DFT results

Task: estimate the DFT-r2SCAN result for magnesium tin lead selenide (MgSnPb3Se5) [Cm].
Answer: hole mass (harmonic mean over directions) 0.186 m_e and energy of mixing from MgPb4Se5 and MgSn4Se5 in the C2/m structure -1.116 meV/atom

Task: estimate the DFT-PBEsol result for the (100) surface of RbLiWO4 [I-4] (8.6 Å film).
Answer: theoretical band gap 4.42 eV